Simulation summary

r2SCAN meta-GGA gives CuSnBi (space group F$\bar{4}$3m) (at 3 gigapascals) a lattice parameter a of 6.541 Å, a ρ of 9.285 g/cc and an avg. NN distance r$_{NN}$ of 2.832 Å.

mBEEF gives InGaAlAs$_{3}$ (space group Cm) a calculated minimum direct band gap of 0.972 eV.

GW (G0W0 from PBE) gives BiSBr (space group P21/m) a calculated energy gap of 2.39 eV. As measured, BiSBr (SbSI type, Pnma) has a band gap of 1.88 eV.

r²SCAN+SOC predicts that Mg$_{4}$IrCu$_{3}$ (space group P4/mmm) has a formation energy of -0.14 eV per atom.

DFT (PBEsol) gives Cd$_{3}$Zn$_{2}$SeTe$_{4}$ (space group I$\bar{4}$m2) a calculated energy gap of 0.69 eV.

GFN1-xTB (tight binding) gives hexagonal InN ([1$\bar{1}$00]–[0001] shear strain: +1.5%) a minimum optical phonon frequency ω$_{min}$ at the Γ point (imaginary modes negative) of 67.77 cm^-1.

HSE06@PBE predicts that LiZnP (space group F$\bar{4}$3m) has a calculated minimum direct band gap of 2.624 eV.

PET-OMAD-S (machine-learned potential) gives ZrHf$_{3}$Al$_{2}$C$_{2}$ (space group P3m1) a G$_{VRH}$ of 88.38 GPa, a Hill Young's modulus E$_{H}$ of 214.4 GPa, a C$_{11}$ of 246.1 GPa, a C$_{12}$ of 69.06 GPa, a C$_{13}$ of 65.92 GPa and a C$_{33}$ of 228.1 GPa.

HSE06 hybrid DFT gives Ta$_{3}$Ni (space group Pm$\bar{3}$n) a G$_{VRH}$ of 102.6 GPa, a Hill Young's modulus E$_{H}$ of 265.6 GPa, a C$_{11}$ of 432.3 GPa, a C$_{12}$ of 106.8 GPa, a C$_{44}$ of 74.68 GPa and an ω$_{max}$(Γ) of the simulation cell of 283.3 cm^-1.

PET-MAD-S 1.6 (machine-learned potential) gives Ag2B (space group Immm) a Debye temperature Θ$_{D}$ from the average sound velocity of 220.3 K.

PET-OMat-S (machine-learned potential) predicts that YTiAg4 (space group Cmmm) (remark: without LO-TO splitting) has a maximum zone-center phonon frequency (no LO-TO splitting) of 186 cm^-1.

PBEsol+D3(BJ) gives Mg2Ge3O8 (space group C2/m) (remark: doubtful: it includes the strain energy of another functional's geometry) a formation energy of -2.17 eV per atom.

DFT (PBEsol) gives Ba$_{2}$CoAl (space group R3m) an electronic density of states near the Fermi level (within about 0.2 eV) of 1.100 states/eV per atom, a mean Fermi speed of 2.140 10⁵ m/s, a G$_{VRH}$ of 3.53 GPa, a Hill Young's modulus E$_{H}$ of 9.92 GPa, a C$_{11}$ of 34.85 GPa and a C$_{12}$ of 29.35 GPa.

DFT (PBEsol) gives AgZnAlSe$_{3}$ (space group Cm) a formation energy of -0.58 eV per atom.

HSE06 hybrid DFT gives Rb$_{2}$TiF$_{4}$Cl$_{2}$ (space group C2/m) a calculated minimum direct band gap of 5.030 eV, a G$_{VRH}$ of 7.10 GPa, a Hill Young's modulus E$_{H}$ of 18.38 GPa, a Voigt-Reuss-Hill Poisson ratio ν$_{VRH}$ of 0.295, an aggregate compressional wave velocity V$_{P}$ of 2.843 km s⁻¹ and a polycrystalline shear wave velocity of 1.533 km s⁻¹.

r²SCAN+SOC predicts that Cu$_{2}$HgPbSSe$_{3}$ (space group Cm) has an electronic density of states near the Fermi level (within about 0.2 eV) of 0.238 states/eV per atom.